Simulation summary

r²SCAN run on low-density a-InGaZnO₄ model with ρ = 5.24 g·cm⁻³, O atom (bonded to 1 In and 2 Ga; 3.53 Å from the defect) at interstitial H (charge +1; as a hydroxyl; nearest metals Ga at 2.5 Å, Zn at 2.5 Å, Zn at 2.9 Å, In at 3.1 Å and In at 3.4 Å) (remark: not checked against measurements; a learned potential made the glass; without the cell's charged background, about 0.2 eV higher per unit of positive charge; with the core hole its sign may differ) finished: initial-state O 1s binding-energy shift (relative to its element's mean in the defect-free film) = 0.56 eV, initial-state O 1s binding-energy shift (relative to the same atom without the defect) = 0.08 eV